Simulation summary

Crystal & System & Method & Remark & Ga 1s BE shift (initial state only) vs. mean Ga BE of the defect-free film [eV] & Initial-state gallium 1s core-electron binding energy minus that of the same atom without the defect [eV] \\
\hline
amorphous InGaZnO$_4$ generated with a cooling rate of 270 K/ps & Ga atom (bonded to 4 O; 3.41 Å from the defect) at an O vacancy (charge 0; the missing O was bonded to 1 In, 1 Ga and 2 Zn; nearest metals Ga at 1.5 Å, Zn at 1.8 Å, In at 2.3 Å, Zn at 2.6 Å and Ga at 3.4 Å) & r2SCAN & not checked against measurements; a learned potential made the glass; the structure isn't a minimum in HSE06; includes a lasting rearrangement of the glass; with the core hole its sign may differ & -0.03 & 0.10 \\